Al4RhYGe2 (R-3m, #166) by M11-L => D(E) averaged from about 0.4 eV below to about 0.4 eV above EF 0.248 states/eV per atom
VTe2 (P-3m1, #164) by HSE03 => largest single-site spin moment (m_max) 1.938 μ_B
monoclinic fergusonite NbLuO4, Ca on the Lu site (Ca_Lu), substituted fraction x = 1/4 by r²SCAN+D3(BJ) => energy of substitution 4.3 eV
LaRbS2 (R-3m, #166), neutral La vacancy (V_La), 28-atom supercell by TPSS => total spin magnetic moment of the cell 3 μ_B, largest single-site spin moment (m_max) 0.253 μ_B